DFT results

Compound & System & Theory & Remark & Result \\
\hline
bare W(110) slab & reaction [CH2O]* + Mo(PhEt)2 → [CH2O]Mo(PhEt)* + PhEt (Mo(PhEt)2 = bis(ethylbenzene)molybdenum) at a full inhibitor layer of trimethoxy(propyl)silane (bound by Si(nPr)(OMe)3 → SiC5H13O2* + CH2O* + ½ H2; 2.0 per nm²), 1.48 nm² cell & rev-vdW-DF2//r2SCAN+rVV10 & not checked against measurements & ΔE$_{r}$ for non-interacting reactants going to non-interacting products 1.42 eV \\
a-MoO$_{3}$ with 4.1 OH/nm² (Mo native oxide model) & reaction O-H* + HfCl4 → O-HfCl3* + HCl at a full inhibitor layer of butylphosphonic acid (bound by BuPO3H2 + OH* → PC4H10O3* + H2O; 3.4 per nm²), less one molecule per cell,, 1.46 nm² cell & HSE06-D3(BJ)//r2SCAN+rVV10 & not checked against measurements; a structure isn't fully relaxed; one patch of a glass that a learned potential made; the reference layer relaxed to a lower form & ΔE$_{r}$ for non-interacting reactants going to non-interacting products -1.29 eV \\
Mo(OH)* + H* → Mo* + H$_{2}$O* on the silicon-terminated (110) surface of Mo$_{3}$Si & - & r2SCAN+rVV10//rev-vdW-DF2 & this method puts whole depositions too far uphill & reaction energy relative to isolated adsorbed species, without coadsorbate interactions 0.84 eV \\
Cu(111)-mediated cleavage BHOCH(CH$_{2}$N(CH$_{3}$)$_{2}$)(CH$_{3}$)_ads → dmap_ads + BH_ads & dmap: 1-dimethylamino-2-propoxide & optB88-vdW//rev-vdW-DF2 & not checked against measurements & reaction energy relative to isolated adsorbed species, without coadsorbate interactions 1.08 eV \\